{"formula": "reaction of In(OH)F(H2O)–OIn(OH)2(H2O) (model compound for In2O3) with HF and the H3O⁺ ion that cleaves the In–O linkage in water", "case": "1 M pre-complexed etchant, +3 explicit H2O, new metal-ligand bond forms first", "xc": "ωB97M-V/C-PCM//B3LYP-D4", "remark": "this method missed its lab check; the metal has fewer neighbors than in many solids, so may react far more easily than its film; the metal may hold too few waters; ωB97M-V's barriers on metals are below measured ones; forms with a further bridge, which can be much lower, were left out", "Gibbs energy barrier at 25 °C (largest rise from the reactants or any minimum reached first) [kJ/mol]": 43.3, "log10 of the Eyring rate per bond in s⁻¹ (25 °C, 1 mol/L of preassociated etchant)": 5.2}
{"formula": "dissociation of adsorbed HCOO into adsorbed CO2 and H on Cu(111)", "xc": "RPBE//rev-vdW-DF2", "remark": "not checked against measurements", "reaction energy (each species adsorbed separately) [eV]": -0.15}
{"formula": "B4C", "sg": "Cm", "case": "interstitial Ni", "xc": "HSE06 hybrid DFT", "remark": "a lower state may be missing; this method missed its lab check on levels", "zero phonon line (electron capture at charge +1) [eV]": 2.59, "relaxation energy (electron capture at charge +1) [eV]": 0.24, "mean phonon energy (electron capture at charge +1) [meV]": 80, "lower bound on the Huang Rhys factor (electron capture at charge +1)": 3.1, "classical barrier to nonradiative capture (electron capture at charge +1) [eV]": 5.62, "emission peak if radiative (electron capture at charge +1) [eV]": 2.35}
{"formula": "the gas-phase dissociative ionization e⁻ + Ga(tBu)2 → Ga(tBu)⁺ + tBu + 2 e⁻", "xc": "ωB97M-V//ωB97X-D3(BJ)", "remark": "not checked against measurements", "thermochemical threshold energy at 0 K [eV]": 7.74}
{"formula": "asymmetric 90° grain boundary (1 0 0)/(0 1 0) in δ-Ni2Si", "xc": "DFT (PBEsol)", "remark": "not checked against measurements", "grain boundary energy [J/m²]": 0.98}
{"formula": "bare W(110) versus amorphous Si3N4 with 4.3 NH2 and 4.3 NH per nm²", "case": "initial uptake of MoCl5 after the inhibitor 1-hexyne (100 Pa; a layer with a one-molecule gap in each cell wherever it stays), precursor at 10 Pa", "xc": "transition-state theory on r2SCAN+rVV10 (no better than guessing on published processes)", "remark": "this method missed its lab check on sticking probabilities; first steps on ideal surfaces, not a film's selectivity; one patch of a glass that a learned potential made; the limits are for a further step that takes 1 s or no time; the slab has a lower form; this approach missed its lab check on selectivity; uptake on Si3N4 may be too high; uptake on W(110) is rough", "lower limit of log10 of the uptake rate on W(110) over that on Si3N4 (250 °C)": -9.2, "lower limit of log10 of the uptake rate on W(110) over that on Si3N4 (400 °C)": -11.1, "lower limit of log10 of the uptake rate on W(110) over that on Si3N4 (550 °C)": -11.8, "upper limit of log10 of the uptake rate on W(110) over that on Si3N4 (250 °C)": 0.0, "upper limit of log10 of the uptake rate on W(110) over that on Si3N4 (400 °C)": -0.2, "upper limit of log10 of the uptake rate on W(110) over that on Si3N4 (550 °C)": -0.5}
{"formula": "*CCCCC → *CCC + *C2 on the Si-terminated (112) facet of tetragonal-phase MoSi2", "xc": "rev-vdW-DF2", "remark": "this method missed its lab check; the surface itself rearranges", "activation barrier from the adsorbed reactant [eV]": 2.04}
{"formula": "unimolecular gas-phase decomposition of Cr(OH)2 to Cr(OH) + OH", "xc": "PBE0-D3(BJ)//ωB97X-D3(BJ)", "remark": "not checked against measurements", "bond dissociation energy at 0 K [eV]": 3.97}